{"compound": "monoclinic lithium zirconate (Li2ZrO3)", "space_group": "C2/m", "system": "(0 0 1) face", "method": "r2SCAN", "remark": "may be polar", "surface energy [J/m²]": 2.62}
{"compound": "orthorhombic Ag2GeTe3(0 0 1)", "space_group": "Cmc21", "method": "r2SCAN+rVV10", "remark": "may be polar", "surface energy [J/m²]": 0.41}